{"formula": "TiV3C2", "sg": "P3m1, #156", "xc": "LDA", "formation energy from the elements [eV per atom]": -0.53}
{"formula": "ZrCuAl", "sg": "P-6m2, #187", "xc": "HSE06", "atomic volume [Å³/atom]": 16.9}
{"formula": "Ba2IrZnN", "sg": "P4/mmm, #123", "case": "+2% uniaxial deformation along [110]", "xc": "PBEsol", "remark": "without LO-TO splitting", "highest phonon wavenumber at q = 0 (without LO–TO splitting) [cm^-1]": 824}
{"formula": "InGa5P6", "sg": "Pmm2, #25", "xc": "GFN1-xTB (tight binding)", "remark": "without LO-TO splitting", "highest phonon wavenumber at q = 0 (without LO–TO splitting) [cm^-1]": 354}